Computed values

Calculations on N substituting for O in ferroelectric orthorhombic hafnium(IV) oxide (in its lowest form at each charge) with r2SCAN meta-GGA (remark: not checked against measurements) yield a relaxation volume ΔV_rel of the +1 charge state, Fermi energy at the valence band edge of 4.7 Å³, a trace of the relaxation volume tensor for q = +1, EF at the CBM of 6.5 Å³, a gradient of formation energy against tensile biaxial strain, (001) plane, charge +1, p-type limit (EF at VBM) of -46 meV/% and a linear coefficient of E_f(ε) for uniaxial stress in the [100] direction, ε > 0 in tension, charge state +1, εF at the VBM of 25 meV/%.

With transition-state theory on r²SCAN+rVV10, we obtain for the reaction Si-O + HF → Si-F + H-O of one molecule with one Si-O bond in vitreous Zn2SiO4 (at one 1.6 Å bond picked for a low transition state, with the attacked Si bonded to 4 O, and the leaving O to 1 Si and 1 Zn at an angle of 109° to the bond) (remark: not checked against measurements; a learned potential made the glass; other bonds change too; may be several orders of magnitude too high; the search is unsure in glasses with a metal; rough, as the saddle's unstable mode wasn't resolved; a higher saddle may lie on the way; no tunnelling or back reaction) a log10 of the number of reactions per bond per second at 25 °C when equilibrated with the gas at 1 bar of 1.9.

Calculations on an O atom (neighbours Zn at 1.85 Å (which has 3 O), Zn at 1.97 Å (5 O), In at 2.09 Å (5 O); 2.97 Å from the defect) at an O vacancy (charge +2; the missing O was bonded to 2 In, 1 Ga and 1 Zn; nearest metals Zn at 2.5 Å, In at 2.5 Å, Ga at 2.7 Å, In at 2.8 Å and Zn at 3.1 Å) in amorphous-phase InGaZnO4 (1 eV broadening, energy scale calibrated to ZnO's measured peak) with r²SCAN with a full core hole (remark: not checked against measurements; a learned potential made the glass) yield a peak absorption cross section at the oxygen K edge (1st peak out of 3) of 1.05 Mb, a cross section at the 2nd of 3 maxima in the O K-edge NEXAFS of 0.59 Mb and an O K-edge XANES intensity at the top of peak 3 of 3 (as a cross section) of 0.58 Mb.

With r2SCAN meta-GGA, we obtain for the interstitial-substitutional C-F pair (F on the Cu site) in copper in Fm-3m (108-site supercell) (remark: not checked against measurements) a binding energy Eb in the most energetically favorable arrangement identified (positive values indicate attraction) of 0.240 eV.

Calculations on the reaction O-H* + SiH3(NSi2H6) → O-SiH3* + disilazane on a-SiO2 (4.1 OH/nm²) (1.45 nm² cell, gas at 10 Pa) with transition-state theory on r²SCAN+rVV10 (remark: this method missed its lab check on sticking probabilities; one patch of a glass that a learned potential made; the slab has a lower form) yield an Arrhenius activation energy of the reaction from the adsorbed state at 250 °C of 0.53 eV, a lg(A/s⁻¹) for the forward reaction of the adsorbed reactant, T = 250 °C of 11.1, a log10 of the forward rate constant from the adsorbed state (s⁻¹) at 250 °C of 6.0, a log10 of the back-reaction rate constant in s⁻¹ at 250 °C of 1.8 and a log10 of the reaction probability per surface collision at 250 °C of -5.9.

Calculations on the reaction Al(C2H5)F* → AlF* + C2H5* on Al/Rh-terminated RhAl(110) with RPBE//rev-vdW-DF2 yield an activation energy from the adsorbed reactant of 0.83 eV.

With r²SCAN-D4/SMD//B3LYP-D4 with no outer waters, we obtain for the aqueous conversion of [MoCl(OH)4(H2O)]⁻ (distorted octahedral, triplet) to [MoOCl(OH)2(H2O)]⁻ (trigonal bipyramidal, singlet) (balanced by liquid water) (remark: not checked against measurements) a standard Gibbs free energy change at 25 °C of 42.4 kJ/mol.

With optB88-vdW//rev-vdW-DF2, we obtain for the reaction Mo(N(CH3)2)(NH2)* → Mo(N(CH3)2)* + NH2* on Mo/N-terminated β-Mo2N(001) (remark: the same calculation in rev-vdW-DF2 missed its lab check) an activation energy from the adsorbed reactant of 1.06 eV.

Calculations on the GSF configuration at 50% of the 1/6[11-2] slip vector on (111) in a chemically disordered fcc Ag0.75Zn0.25 alloy (without segregation) with RPBE on r²SCAN geometries (remark: not checked against measurements) yield a γ-surface energy of 66.3 mJ/m².

With r2SCAN meta-GGA, we obtain for the N–H complex (N_Ge–H_i) in diamond-cubic germanium in Fd-3m (in its lowest form at each charge) a defect relaxation volume for q = 0 of -10.1 Å³, a slope of the defect formation energy versus biaxial strain in the (001) plane (tensile positive) for charge state 0 of 59 meV/%, a lowest slope of formation energy vs. tensile strain among defect orientations, uniaxial stress along [110], charge 0 of -31 meV/% and a dE_f/dε for uniaxial stress ∥ [110] (ε > 0 in tension, q = 0, max. over orientations) of 89 meV/%.

With r2SCAN meta-GGA, we obtain for Si (Fd-3m) with B on 1.56% of the Si sites (7.7×10²⁰ cm⁻³) (periodic array of neutral dopants, at the undoped r2SCAN lattice, no spin-orbit coupling) (remark: the same calculation in HSE06 missed its lab check) a plasma effective mass of holes (undoped host, rigid bands, same carrier density) of 0.365 m0 and a rigid-band unscreened plasma energy of the pristine host at equal hole density of 1.71 eV.

With LAK on r²SCAN geometries, we obtain for the 36 Ga atoms in amorphous In-Ga oxide (In:Ga = 1:1) (defect-free, quenched sample 2) (remark: such values missed their lab check; a learned potential made the glass) a mean absolute ⁷¹Ga quadrupolar coupling constant C_Q over all sites of 17.6 MHz, an average magnitude of C_Q(⁷¹Ga) for the 16 Ga atoms bonded to 4 O of 17.2 MHz and an average magnitude of C_Q(⁷¹Ga) for the 19 Ga atoms bonded to 5 O of 18.5 MHz.